Task: estimate the DFT-PBEsol result for Bi-substituted polar orthorhombic HfO2 with Bi on 12.5% of cation sites and 3.12% of the O sites vacant to compensate it (fully relaxed, single Hf28Bi4O62 SQS) (remark: not checked against measurements).
Answer: mean optical dielectric constant 5.36

Q: What does ωB97M-V//ωB97X-D3(BJ) give for gaseous SiMe2(iPr) (name: isopropyldimethylsilicon)?
A: The adiabatic EA is 1.06 eV.

Task: estimate the B3LYP-D4/C-PCM with no outer waters result for [Ge(C2O4)2(H2O)2](aq) (octahedral, singlet, ligand bound by 4 carboxyl O; ligand, in any protonation state: oxalate).
Answer: highest ν_harm 3743 cm^-1

Q: What does ωB97M-V//ωB97X-D3(BJ) give for the gas-phase dissociative electron attachment e⁻ + cod → C8H11 (SMILES [CH]1/C=C\CC/C=C\C1) + H⁻ (parent molecule: 1,5-cyclooctadiene) (remark: not checked against measurements)?
A: The thermochemical threshold at 0 K is 2.85 eV.

Task: estimate the PBEsol + transition-state theory with r2SCAN vibrations result for an adsorbed Rh atom on Al/Rh-terminated RhAl(110) (CsCl type) (ideal truncation of the bulk crystal) (remark: the same calculation in r2SCAN missed its lab check on pure metals' adatoms; uses lower magnetic states in which it wasn't relaxed).
Answer: log10 of the defect diffusion coefficient along [001] in cm²/s at 300 °C -9.6, decimal logarithm of the thickness-weighted surface mass diffusivity δD in cm³/s at 100 °C, [001] direction, in the stoichiometric crystal -50.1, decimal logarithm of the thickness-weighted surface mass diffusivity δD in cm³/s at 300 °C, [001] direction, in the stoichiometric crystal -35.9 and decimal logarithm of the thickness-weighted surface mass diffusivity δD in cm³/s at 400 °C, [001] direction, in the stoichiometric crystal -31.9

Q: What does LAK on r2SCAN geometries give for an In atom (neighbours O at 2.06, 2.07, 2.09 and 2.30 Å; H at 1.80 Å; nearest metal Zn at 2.98 Å; 1.8 Å from the defect) at an O vacancy holding one H (charge +1; as H on metal; the missing O was bonded to 2 In and 2 Zn; nearest metals In at 2.0 Å, Zn at 2.2 Å, In at 2.2 Å, Zn at 2.3 Å and Ga at 3.4 Å) in a-InGaZnO4 at a low density of 5.24 g/cm³ (remark: such values missed their lab check, which had only other elements; a learned potential made the glass)?
A: The ¹¹⁵In C_Q is -203 MHz and the electric-field-gradient (EFG) asymmetry η is 0.28.

Q: What does DFT-r2SCAN give for a carbon interstitial defect in YAl3 in P63/mmc?
A: The Ω_rel (supercell size: 288 sites) is 5.1 Å^3, the separation between the defect atom and its nearest Al neighbour is 2.02 Å and the Bader charge on the C point-defect atom is -2.69 e.

Q: What does CCSD(T)//ωB97X-D3(BJ) give for the addition channel of the gas-phase WO2Cl2 + NH3 reaction leading to WO(NH2)(OH)Cl2 (remark: not checked against measurements)?
A: The enthalpy of reaction at 298 K is -1.8 kJ mol⁻¹.